PBEsol gives N_O in rutile germanium oxide (space group P4₂/mnm, #136) (substituted fraction x = 1/16) a total spin moment m_s of the cell of 1 Bohr magnetons and a maximum atom-resolved spin moment of 0.593 Bohr magnetons.
PBEsol gives neutral Nᵢ in rhombohedral MnS (manganese monosulfide) (space group R3̄m, #166) (28-atom host supercell) a total spin moment m_s of the cell of 1 Bohr magnetons.
PBE+U gives Se_Cl in a sheet of CrOCl (chromium(III) oxide chloride) (x_Se = 25%) a total spin moment m_s of the cell of 11 Bohr magnetons and a maximum atom-resolved spin moment of 2.990 Bohr magnetons.
PBE predicts that a neutral F vacancy in La2SbF2Cl (space group P4mm) (24-atom cell) has a total spin moment m_s of the cell of 1 Bohr magnetons and a maximum atom-resolved spin moment of 0.061 Bohr magnetons.
PBE predicts that neutral Hᵢ in monoclinic caustic soda (24-atom host supercell) (remark: doubtful) has a total spin moment m_s of the cell of 0.375 Bohr magnetons and a maximum atom-resolved spin moment of 0.035 Bohr magnetons.
PBE+rVV10L predicts that Sc substituting for Mo (site 2 of 3) in WMo3S8 (space group P1) (1 in 12) (remark: doubtful) has a total spin moment m_s of the cell of 0.421 Bohr magnetons and a maximum atom-resolved spin moment of 0.065 Bohr magnetons.
PBE predicts that Sn_In in rhombohedral Fe₂Co₄InSb (space group R3̄m, #166) (substituted fraction x = 1/4) has a total spin moment m_s of the cell of 45.5 Bohr magnetons and a maximum atom-resolved spin moment of 2.946 Bohr magnetons.
PBE predicts that neutral V_O (next to 1 Al and 1 Ta) in tetragonal Ba₂AlTaO₆ (barium aluminum tantalate) (space group P4/mmm, #123) (40-atom host supercell) (remark: doubtful: the moment doesn't fit the electron count, so bands are partly filled on this k-mesh) has a total spin moment m_s of the cell of 1.111 Bohr magnetons and a maximum atom-resolved spin moment of 0.061 Bohr magnetons.
LDA gives neutral Pᵢ in hexagonal NaSnP (space group P6₃mc, #186) (24-atom host supercell) (remark: doubtful) a total spin moment m_s of the cell of 0.423 Bohr magnetons and a maximum atom-resolved spin moment of 0.080 Bohr magnetons.
r2SCAN predicts that neutral V_Te (site 2 of 4) in monoclinic W₃MoSe₄Te₄ (space group Pm, #6) (24-atom host supercell) has a total spin moment m_s of the cell of 0.000 Bohr magnetons and a maximum atom-resolved spin moment of 0.000 Bohr magnetons.
PBE predicts that neutral V_Si (site 2 of 4) in rhombohedral SnSi₄C₅ (space group R3m, #160) (40-atom host supercell) has a total spin moment m_s of the cell of 0.001 Bohr magnetons and a maximum atom-resolved spin moment of 0.001 Bohr magnetons.
LDA predicts that neutral V_Ga (site 3 of 4) in trigonal Ga₂TeSe (space group P3m1, #156) (32-atom host supercell) (remark: doubtful) has a total spin moment m_s of the cell of 0.005 Bohr magnetons and a maximum atom-resolved spin moment of 0.002 Bohr magnetons.
PBE gives Sb_Sn in cubic CsRbSnI₆ (space group F4̄3m, #216) (substituted fraction x = 1/4) a total spin moment m_s of the cell of 0.907 Bohr magnetons and a maximum atom-resolved spin moment of 0.101 Bohr magnetons.
LDA predicts that Sb_Se (site 1 of 3) in trigonal HfSnSSe₃ (space group P3m1, #156) (substituted fraction x = 1/12) (remark: doubtful: the moment doesn't fit the electron count, so bands are partly filled on this k-mesh) has a total spin moment m_s of the cell of 0.666 Bohr magnetons and a maximum atom-resolved spin moment of 0.105 Bohr magnetons.
r2SCAN gives a neutral Sr vacancy (next to 6 Te) in Sr3SeTe2 (space group P-6m2) (24-atom cell) (remark: doubtful: the moment doesn't fit the electron count, so bands are partly filled on this k-mesh) a total spin moment m_s of the cell of 1.778 Bohr magnetons and a maximum atom-resolved spin moment of 0.147 Bohr magnetons.
revTPSS predicts that La substituting for Zr (site 1 of 2) in HfZr3O8 (space group P-4m2) (16.7% La) (remark: doubtful) has a total spin moment m_s of the cell of 0.120 Bohr magnetons and a maximum atom-resolved spin moment of 0.009 Bohr magnetons.
PBE gives neutral V_Si in tetragonal SiC₇ (space group P4̄2m, #111) (32-atom supercell at -1% (001) epitaxial strain) a total spin moment m_s of the cell of 2 Bohr magnetons and a maximum atom-resolved spin moment of 0.264 Bohr magnetons.
r2SCAN+D3(BJ) predicts that substitutional Ba on the Th site in ThCN (space group C2/m, #12) (1 in 8) (remark: doubtful: the cell isn't fully relaxed) has a total spin moment m_s of the cell of 1.556 Bohr magnetons and a maximum atom-resolved spin moment of 0.197 Bohr magnetons.
HSE06 gives neutral Se_Mo (site 4 of 4) in trigonal Mo₄SSe₇ (space group P3m1, #156) (36-atom host supercell) (remark: doubtful) a total spin moment m_s of the cell of 0.222 Bohr magnetons and a maximum atom-resolved spin moment of 0.099 Bohr magnetons.
PBEsol gives Cl_O (site 4 of 8) in rhombohedral NiS₂O₈ (space group R3, #146) (substituted fraction x = 1/24) a total spin moment m_s of the cell of 1 Bohr magnetons and a maximum atom-resolved spin moment of 0.749 Bohr magnetons.
PBEsol predicts that rhombohedral In₂Sc₂Cd₂O₇N (space group R3m, #160) (far configuration) has a total spin moment m_s of the cell of 2 Bohr magnetons, a maximum atom-resolved spin moment of 0.555 Bohr magnetons and a pair binding energy (negative = bound) of -0.364 eV.
PBEsol gives Mn substituting for Li in Li2PNO6 (space group R32) (1 in 8) (remark: doubtful: the moment doesn't fit the electron count, so bands are partly filled on this k-mesh) a total spin moment m_s of the cell of 4.593 Bohr magnetons and a maximum atom-resolved spin moment of 4.788 Bohr magnetons.
PBEsol gives neutral V_Ba in monoclinic BaTiO₃ (barium titanium oxide) (space group Pm, #6) (30-atom host supercell) (remark: doubtful: the moment doesn't fit the electron count, so bands are partly filled on this k-mesh) a total spin moment m_s of the cell of 1.513 Bohr magnetons and a maximum atom-resolved spin moment of 0.138 Bohr magnetons.
PBEsol predicts that Pb_Al in tetragonal ZnAl₂O₄ (zinc aluminate) (space group I4₁/amd, #141) (substituted fraction x = 1/8) (remark: doubtful) has a total spin moment m_s of the cell of 0.061 Bohr magnetons and a maximum atom-resolved spin moment of 0.014 Bohr magnetons.